Computed values

Q: What does G0W0@r2SCAN + r2SCAN relaxation energies give for a Ti-for-Y substitution (TiY) in cubic yttrium(III) oxide (on the 8a site with 6 O neighbours at a mean 2.28 Å) (remark: less sure for a partly filled d or f shell; the host's gap may be too narrow; not converged with the cell's size; not checked against measurements)?
A: The (+1/0) donor level above the valence band is 4.02 eV.

Q: What does r2SCAN+rVV10 + spin-orbit coupling give for Cr adatom on free-standing monolayer 2H-MoS<sub>2</sub> (remark: such values missed their lab check)?
A: The (+1/0) donor level above the valence band is 1.16 eV, the donor ionization energy (+1/0) is 0.57 eV and the ε(+1/0) − E<sub>vac</sub> is -4.96 eV.

Q: What does r2SCAN give for the vacancy–Y complex (VAl–YAl) in wurtzite aluminium nitride (in its lowest form at each charge) (remark: its two charges lie on unlike sites or axes; not checked against measurements)?
A: The (-2/-3) triple acceptor level above the valence band is 2.43 eV, the linear pressure coefficient of ε(-2/-3) − E<sub>VBM</sub> is 21 meV/GPa and the pressure coefficient of the depth of the (-2/-3) charge transition level below the conduction band edge is 21 meV/GPa.

Q: What does dielectric-dependent range-separated hybrid r2SCAN give for Si on Hf's site in free-standing monolayer 1T-HfS2 (remark: such values missed their lab check)?
A: The acceptor ionization energy (0/-1) is 2.39 eV, the (0/-1) acceptor level below the conduction band is 0.66 eV, the ε(0/-1) − E<sub>vac</sub> is -5.10 eV, the (-1/-2) double acceptor level above the valence band is 2.83 eV, the (-1/-2) double acceptor level below the conduction band is 0.22 eV and the ε(-1/-2) − E<sub>vac</sub> is -4.67 eV.

Q: What does HSE06 give for V_W in free-standing monolayer 2H-WSe<sub>2</sub> (remark: a charge is only barely stable; such values missed their lab check)?
A: The (-1/-2) double acceptor level above the valence band is 2.01 eV, the (-1/-2) double acceptor level below the conduction band is 0.06 eV and the ε(-1/-2) − E<sub>vac</sub> is -3.46 eV.

Task: estimate the r2SCAN+rVV10 with HSE06 band edges result for a Te-for-Sb substitution (TeSb) in zincblende aluminium antimonide (remark: a charge may not be stable; spin-orbit coupling matters here, and is left out; this method missed its lab check).
Answer: (+1/-1) transition level above the valence band 1.71 eV and (+1/-1) transition level below the conduction band 0.04 eV

Q: What does DD-r2SCAN give for the H–B complex (H<sub>i</sub>–B<sub>Si</sub>) in β-trisilicon tetranitride (net spin 1 μB at charge -1 and 0 μB at charge -2, in a metastable form at charge -1) (remark: it has rearranged away from the named sites; one charge is never the lowest (negative U); the pair isn't bound at some charges)?
A: The (-1/-2) double acceptor level above the valence band is 2.79 eV and the (-1/-2) double acceptor level below the conduction band is 4.16 eV.

Q: What does DD-RSH-CAM give for La on Zr's site in HfZrO4 (P-1) (an ordered alloy) (remark: less sure for a partly filled d or f shell; this method missed its lab check)?
A: The (+1/-1) transition level above the valence band is 1.59 eV and the (+1/-1) transition level below the conduction band is 4.93 eV.

Task: estimate the r2SCAN result for interstitial Ti (Ti<sub>i</sub>) in monoclinic hafnium dioxide (P2<sub>1</sub>/c) (net spin 1 μB at charge +1 and 0 μB at charge 0) (remark: the spin is unsure; this method missed its lab check).
Answer: (+1/0) donor level above the valence band 4.04 eV and donor ionization energy (+1/0) 0.55 eV

Task: estimate the r2SCAN result for a single N-for-O substitution in an amorphous oxide with cation composition In:Ga:Zn = 5:1:3 (mean over sites) (remark: a learned potential made the glass; not checked against measurements, and a related check on crystals missed).
Answer: (+1/-1) transition level above the valence band 0.63 eV

Q: What does DD-r2SCAN give for P on Si's site next to interstitial H in 4H-SiC (P63mc) (on the hexagonal site of Si, net spin 1 μB at charge +1 and 0 μB at charge 0, in a metastable form at charge 0) (remark: one charge is never the lowest (negative U))?
A: The (+1/0) donor level above the valence band is 1.59 eV and the donor ionization energy (+1/0) is 1.92 eV.

Q: What does HSE06 give for interstitial Tc (Tc<sub>i</sub>) in diamond cubic elemental silicon (Fd-3m) (in its lowest form at each charge)?
A: The (+1/0) donor level above the valence band is 0.62 eV, the linear pressure coefficient of ε(+1/0) − E<sub>VBM</sub> is -6 meV/GPa and the pressure coefficient of the depth of the (+1/0) charge transition level below the conduction band edge is -12 meV/GPa.

Task: estimate the dielectric-dependent range-separated hybrid r2SCAN result for an adatom of Ag on free-standing monolayer 2H-WS2 (remark: such values missed their lab check).
Answer: (+1/0) donor level above the valence band 1.46 eV, donor ionization energy (+1/0) 1.47 eV and ε(+1/0) − E<sub>vac</sub> -4.97 eV

Task: estimate the HSE06 result for a C-for-As substitution (CAs) in arsenic(III) selenide (As<sub>2</sub>Se<sub>3</sub>) (C2/m) (on the 4i site with 3 Se neighbours at a mean 2.47 Å) (remark: this method missed its lab check).
Answer: (+1/-1) transition level above the valence band 0.69 eV and (+1/-1) transition level below the conduction band 0.33 eV

Q: What does HSE06 give for As on Ti's site in Pb2ZrTiO6 (R3m) (remark: the host's gap is unsure; this method missed its lab check)?
A: The (+1/-1) transition level above the valence band is 2.47 eV and the (+1/-1) transition level below the conduction band is 1.46 eV.

Task: estimate the HSE06 result for F_O in free-standing monolayer SnO (remark: the defect holds the carrier little better than the perfect sheet does; such values missed their lab check).
Answer: (-1/-2) double acceptor level above the valence band 4.07 eV, (-1/-2) double acceptor level below the conduction band -0.08 eV and ε(-1/-2) − E<sub>vac</sub> -2.03 eV